First-principles data

We ran vdW-DF3-opt2 on S incorporated on the P sublattice in B4PAs2Sb (space group No. 25) (substitution level 1/8) (remark: doubtful: it includes the strain energy of another functional's geometry) and found that its ΔE_sub is 1.73 eV.
When K incorporated on the vanadium sublattice in alpha-Sr2VO4 (substitution level 1/5) is calculated with DFT (r2SCAN) (remark: doubtful), the ΔE_sub is 6.34 eV.
When Al incorporated on the Ga sublattice in Co3GaC (space group No. 221) (substitution level 1/7) is calculated with hybrid DFT (HSE06), the ΔE_sub is -0.69 eV.
When Na incorporated on the Pd sublattice in L12 FePd3 (substitution level 1/24) is calculated with PET-OMat-S (machine-learned potential), the ΔE_sub is 1.03 eV.
When Zr incorporated on the Hf sublattice in CuBiHfS4 (space group No. 74) (substitution level 1/4) is calculated with DFT-PBEsol, the ΔE_sub is -0.05 eV.
When P incorporated on the N sublattice in Ti3FeN (space group No. 63) (substitution level 1/6) is calculated with WC (remark: doubtful: it includes the strain energy of another functional's geometry), the ΔE_sub is 3.50 eV.
When Ta incorporated on the Zr sublattice in ZrIr2In (space group No. 123) (substitution level 1/8) is calculated with hybrid DFT (HSE06), the ΔE_sub is 1.42 eV.
We ran r2SCAN+rVV10 on N incorporated on the O sublattice in Cs4RhO4 (space group No. 87) (substitution level 1/16) (remark: not the ground state) and found that its ΔE_sub is 4.01 eV.
When Se incorporated on the Br sublattice in ThBrCl (space group No. 11) (substitution level 1/8) is calculated with rVV10, the ΔE_sub is 0.81 eV.
We ran DFT (r2SCAN) on Ir substituting for Zn in zinc-blende ZnS (space group F-43m) (1 in 16) and found that its ΔE_sub is 3.64 eV.
We ran MACE-MPA-0 (machine-learned potential) on C substituting for N in pyrite-type GeN2 (space group Pa-3) (1 in 16) and found that its ΔE_sub is 0.56 eV.
We ran PET-OMat-S (machine-learned potential) on Au incorporated on the Co sublattice (12-fold site) in Ti4Co7Ge3Si3 (space group No. 160) (substitution level 1/14) and found that its ΔE_sub is 1.40 eV.
When Ta incorporated on the Hf sublattice (site 1 of 3) in Hf3SnO8 (space group No. 3) (substitution level 1/6) is calculated with DFT-PBEsol, the ΔE_sub is 2.69 eV.
When Sn incorporated on the Ta sublattice (site 1 of 2) in Zr2Ta2MoC5 (space group No. 8) (substitution level 1/6) is calculated with r2SCAN+SOC (remark: doubtful: it includes the strain energy of another functional's geometry), the ΔE_sub is 5.62 eV.
We ran MACE-MPA-0 (machine-learned potential) on Cu substituting for Ni (4-fold site) in CaLa2Ni4Ga2 (space group C2/m) (1 in 12) and found that its ΔE_sub is 0.36 eV.
When Au incorporated on the Zn sublattice in PdAgZnIn (space group No. 216) (substitution level 1/8) is calculated with vdW-DF2 (remark: doubtful: it includes the strain energy of another functional's geometry), the ΔE_sub is -0.10 eV.
We ran hybrid DFT (HSE06) on In incorporated on the Ta sublattice (12-fold site) in Ta3B2 (space group No. 127) (substitution level 1/18) and found that its ΔE_sub is 2.56 eV.
We ran DFT-PBEsol on B incorporated on the Si sublattice (site 3 of 6) in GeSi3 (space group No. 156) (substitution level 1/24) and found that its ΔE_sub is 0.70 eV.
When Cs incorporated on the Rb sublattice in RbLaTl2Br6 (space group No. 146) (substitution level 1/4) is calculated with DFT-PBEsol, the ΔE_sub is -0.10 eV.
When P incorporated on the O sublattice (next to 2 Pb) in potassium metaplumbate (space group No. 36) (substitution level 1/18) is calculated with DFT-PBEsol, the ΔE_sub is 4.16 eV.
When K incorporated on the Ba sublattice in BaCuGe3 (space group No. 107) (substitution level 1/5) is calculated with hybrid DFT (HSE06) (remark: doubtful), the ΔE_sub is 1.62 eV.
When Pt incorporated on the Ni sublattice in VNi3Se4 (space group No. 215) (substitution level 1/12) is calculated with DFT (LDA) (remark: doubtful: it includes the strain energy of another functional's geometry), the ΔE_sub is 0.41 eV.
When Au substituting for Al in B2 CoAl (space group Pm-3m) (1 in 16) is calculated with DFT (r2SCAN), the ΔE_sub is 2.70 eV.
When I incorporated on the Te sublattice in Nb3AsTe3 (space group No. 176) (substitution level 1/18) is calculated with r2SCAN+SOC (remark: doubtful: it includes the strain energy of another functional's geometry), the ΔE_sub is 0.46 eV.